AuIn2 (Fm-3m) by DFT (r2SCAN) → elastic constant C33 91.8 GPa, elastic constant C44 24.8 GPa, elastic constant C66 24.8 GPa
BaMn2P2 (I4/mmm) by r2SCAN+D4 → elastic constant C33 92.8 GPa, elastic constant C44 30.6 GPa, elastic constant C66 42.9 GPa